{"compound": "PbAl2ZrO6", "space_group": "P4/mmm", "method": "PBEsol", "V/N [Å^3/atom]": 10}